{"formula": "HgTe2Zn", "sg": "C222", "case": "neutral Te vacancy (site 2 of 2), 24-atom cell, from the pure elements", "xc": "r²SCAN", "formation energy E_f [eV]": 1.99}